{"compound": "am-Ga₂O₃", "system": "O atom (bonded to 3 Ga at 1.83 to 2.05 Å), defect-free, quenched sample 3", "method": "HSE06 on r2SCAN geometries", "remark": "such values missed their lab check; a learned potential made the glass; the sign means little, as η is near 1", "C_Q(¹⁷O) [MHz]": -2.65}
{"compound": "aqueous cleavage of the Si-O bond of SiF3-OSiH3 (a cluster model of SiO2) by water (helped by NH4⁺)", "system": "3 further explicit waters, etchant at 1 mol/L, associative path", "method": "r2SCAN-D4/SMD//B3LYP-D4", "remark": "this method missed its lab check; the change with temperature is unreliable", "common logarithm of the transition-state theory (TST) rate per bond per second in 1 molar etchant at 80 °C": 5.8}
{"compound": "rhombohedral antimony tritelluride", "system": "Na atom occupying a Sb lattice site, with the pure elements as reservoirs", "method": "r2SCAN+rVV10 with HSE06 band edges", "remark": "an unsure finite-size correction; not checked against measurements", "formation energy with the Fermi level at midgap [eV]": -1.72, "most stable charge state with the Fermi level at midgap [e]": -2}
{"compound": "short-circuited capacitor of tetragonal P4mm KNbO₃(001) with Ir-terminated IrAl(001) electrodes", "system": "17 cation planes thick, ending in NbO2, CsCl-type IrAl strained to fit the film, abrupt single-domain model", "method": "RPBE on r2SCAN+rVV10 geometries", "remark": "not checked against measurements; the electrode is strained by up to 6.1%; sensitive to the k-mesh; carriers spilled into the film in r2SCAN+rVV10, so barriers and fields reflect a pinned band edge, not the interface", "out-of-plane electric field E_film (negative if opposed to the polarization P) [MV/cm]": -1.8}